DFT results

Task: estimate the AM05 result for CoPdCu2In (space group P3m1) (lattice parameters set to CoPdAu2In values).
Answer: magnetic moment per atom 0.4 Bohr magnetons per atom

Q: What does vdW-DF-cx give for CoTiNi2N (space group P4/mmm)?
A: The magnetic moment per atom is 0.0 Bohr magnetons per atom.

Q: What does DFT (PBEsol) give for CaFeOTe (space group P21/m) (on the lattice of CaFeOSe)?
A: The magnetic moment per atom is 0.0 Bohr magnetons per atom.

Task: estimate the DFT (LDA) result for Mn2C (space group I4/mcm).
Answer: magnetic moment per atom 0.2 Bohr magnetons per atom